Calculated properties

compound & symmetry & system & functional & result \\
\hline
WCrP₂ & P3m1 & - & PET-OMat-S (machine-learned potential) & elastic constant C44 197.8 GPa; highest phonon frequency at q = 0 for the cell used in the calculation 453.4 1/cm; ν_VRH 0.233; aggregate compressional wave velocity V_P 6.373 km s⁻¹; S-wave velocity of the polycrystalline material 3.760 km s⁻¹; Θ_D (elastic) 520.3 K \\
ZrTiN₂ & R3̄m & vanadium-for-Ti substitution, 14.3% V doping & PBEsol & electronic density of states near the Fermi level (within about 0.4 eV) 0.414 states/eV per atom \\